Calculated properties

cubic FeAl (Pm3̄m), tensile axis ∥ [110], all other σij = 0
functional: DFT-r2SCAN
remark: a lower, probably false magnetic state was set aside; run without spin, though a magnetic state lies lower at the highest stress; past the first instability in r2SCAN
length of the most stretched Fe–Al bond at 7.5% tensile strain: 2.560 angstrom
length of the most stretched Fe–Al bond at 10% tensile strain: 2.598 angstrom
length of the most stretched Fe–Al bond at 12.5% tensile strain: 2.638 angstrom
length of the most stretched Fe–Al bond at 15% tensile strain: 2.678 angstrom
length of the most stretched Fe–Al bond at 17.5% tensile strain: 2.720 angstrom
length of the most stretched Fe–Al bond at 20% tensile strain: 2.761 angstrom